LiCuSc2Se4 (Pm); an optimally tuned hybrid (PBE-based); short-range HFX fraction αSR (tuned) 33.1 %; mean-square spread of the Wannier orbital chosen for optimal tuning 2.47 Å²
Cs7Sr4Ta6O20 (I4/mmm), (001) surface; r²SCAN+rVV10; surface energy per unit area 0.10 J/m2
NiCo2 (Pnma, no. 62); r2SCAN; max. atomic moment 2.01 μ_B; net magnetization 1.60 T; magnitude of the spin polarization at the Fermi level 68 %; FM stabilisation energy against the most favourable competing order 161 meV per magnetic atom
Zn8Cu16PbSi7Te16S16 (P2, no. 3); r²SCANh; E_form -0.45 eV atom⁻¹
NiCuO2 (C2/m, no. 12); r²SCAN+U; elastic shear modulus 71 GPa; E 188 GPa
AuYO2 (R-3m, no. 166); HSE06; magnetization M 0.00 μB/atom
ZnCaCs2Cl6 (Fm-3m, no. 225); r²SCAN+rVV10; self-trapping energy EST of a hole 0.71 eV; ε_STH − ε_VBM 2.53 eV
Mn2Zr3Ge3 (Cmcm, no. 63); r2SCAN; calculated density 7.08 g/cm^3; E_compound − E_competing phases 62 meV per atom; cohesive energy of the solid 5.09 eV atom⁻¹; electronic density of states at the Fermi level N(EF) 0.41 per eV per atom
Cr2Ba3O8 (C2, no. 5), element: O; r²SCAN+U; surface oxygen vacancy formation energy 3.77 eV
La2Si2O7 (C2/m, no. 12), (20-1) slab; r2SCAN; surface energy per unit area 1.01 J/m2
Bi2SeS2 (R-3m, no. 166); the study of doping limits (r²SCAN+rVV10, against HSE06's band edges); n-type Fermi-level pinning position below the conduction band edge -0.18 eV; E_pin(p-type) − E_VBM 0.37 eV
TaCoSr2O6 (Fm-3m, no. 225), (311) slab, non-spin-polarized; r2SCAN; surface energy per unit area 1.61 J/m2